Computed values

When tetragonal CsKCa2Bi2 in P4mm is calculated with r²SCAN, the electron effective mass is 0.19 m_0.
When monoclinic Ga2Al3AsSb4 in Cm (-2% [010] uniaxial strain) is calculated with r²SCAN (remark: doubtful), the electron effective mass is 0.16 m_0.
We ran BEEF-vdW on tetragonal TaRh in P4/mmm (remark: without LO-TO splitting) and found that its top zone-centre optical mode is 194 cm-1.
When monoclinic Mg2BeCd2HgS6 in Pm is calculated with r²SCAN, the volumetric mass density is 4.160 g/cm3, the average nearest-neighbour interatomic distance is 2.357 Å, the unit-cell parameter a is 6.911 Å, the unit-cell edge length b is 3.970 Å, the c is 9.825 Å and the conventional-cell β is 90.44 deg.
We ran r²SCAN on hexagonal Mn6NiBi2 in P-62m (-2% biaxial strain parallel to (10-10)) and found that its computed energy gap is 0.00 eV.
We ran PBEsol+DMFT on Hf2MnOs3 in R-3m and found that its maximum dynamically screened moment of a d shell in the paramagnetic state is 1.772 μ_B, its largest instantaneous d-shell moment m_inst is 2.571 μ_B and its mass enhancement factor is 2.282.
We ran rVV10 on C44H34N2S6 in P-1 (remark: without LO-TO splitting) and found that its top zone-centre optical mode is 3168 cm-1.
When tetragonal Ge4SSeTe2 in P-4m2 is calculated with WC, the computed energy gap is 0.00 eV.
We ran r²SCAN on monoclinic V2GeO6 in C2/m (spins antiparallel between neighbouring (010) planes) and found that its DOS near EF (about ±0.4 eV) is 0.349 states/eV per atom, its maximum atom-resolved spin moment is 0.998 μ_B and its energy difference E − EFM (reference initialized as FM) is 12.52 meV per V atom.
We ran GGA-PBEsol on RbBeAs in P63/mmc (on the lattice of RbBeP) and found that its C33 is 95.14 GPa, its C44 is 21.50 GPa, its Voigt-Reuss-Hill Poisson ratio ν_VRH is 0.246, its longitudinal wave velocity of the polycrystalline aggregate is 4.952 km/s, its speed of sound (shear waves, polycrystal) is 2.873 km/s and its Debye temperature ΘD from the average sound velocity is 339.4 K.
We ran TASK on monoclinic NaAl2S3I in Cm (remark: doubtful) and found that its mh* (harmonic average over directions) is 0.802 m_0.
When SrMg2Sb2O8 in P-3 is calculated with GGA-PBEsol, the Hill-averaged shear modulus GH is 16.45 GPa, the Young's modulus (Voigt–Reuss–Hill average) is 45.69 GPa, the C11 is 108.8 GPa, the C12 is 62.49 GPa and the C13 is 46.98 GPa.
When trigonal RuAl3Co2 in P3m1 is calculated with r²SCAN, the DOS near EF (about ±0.2 eV) is 0.678 states/eV per atom, the spin polarisation of the electronic states near the Fermi level is -39.54 % and the maximum atom-resolved spin moment is 2.112 μ_B.
We ran RPA@r2SCAN on Nb3VAu2 in C2/m and found that its heat of formation is -0.10 eV/atom.
We ran LDA on orthorhombic Hf2TaTiO8 in C222 and found that its DOS near EF (about ±0.4 eV) is 0.395 states/eV per atom, its spin polarisation of the electronic states near the Fermi level is 55.06 % and its maximum atom-resolved spin moment is 0.576 μ_B.
We ran PBEsol+D3(BJ) on zinc-blende MgSe in F-43m (+3.38% shear strain between [001] and [110]) and found that its mh* (harmonic average over directions) is 0.510 m_0, its E(ε) − E(0) is 1.971 meV atom⁻¹ and its shear stress τ is 0.737 GPa.
When unstrained Cu3AsSe4 (I-42m) is measured, the band gap is 0.88 eV (298 K). When Cu3AsSe4 in I-42m (+3.6% shear strain between [100] and [001]) is calculated with GGA-PBEsol, the computed energy gap is 0.00 eV.
We ran r²SCAN on La4Bi3Te in P2/c (+0.5% biaxial strain in the (100) plane) and found that its average volume per atom is 36.4 Å^3/atom.
When Ti2O3 in Ia-3 (on the lattice of Mn2O3) is calculated with LDA, the DOS near EF (about ±0.4 eV) is 0.832 states/eV per atom, the spin polarisation of the electronic states near the Fermi level is 3.75 % and the maximum atom-resolved spin moment is 0.362 μ_B.
When Co4Cu3 in I4/mmm (-1% uniaxial strain along [100]) is calculated with GGA-PBEsol, the net spin moment is 0.87 Bohr magnetons per atom.
When NpNi2Si2 in I4/mmm is calculated with WC, the DOS near EF (about ±0.4 eV) is 1.636 states/eV per atom and the maximum atom-resolved spin moment is 3.249 μ_B.
When Co7Ni3 in C2/m is calculated with GGA-PBEsol, the average volume per atom is 10.4 Å^3/atom.
We ran LDA on hexagonal HfNi7 in P-6m2 (remark: doubtful: it includes the strain energy of another functional's geometry) and found that its heat of formation is -0.20 eV/atom.
We ran GGA-PBEsol on trigonal CsMgIrCl6 in P312 and found that its K0 is 20 GPa.